Simulation summary

| formula | space group | functional | result |
|---|---|---|---|
| ScHfZr2 | P-6m2 | r2SCAN meta-GGA | computed band gap 0.00 eV |
| Mg3Ge | Fm-3m | r2SCAN meta-GGA | volume 20.7 Å³/atom |
| trigonal SnGe₂S₃ | P3m1, trigonal | r2SCAN meta-GGA | formation energy -0.25 eV/atom |
| monoclinic Pb₂GeCl₆ | P2₁/c, monoclinic | HSE06 hybrid DFT | computed band gap 4.41 eV |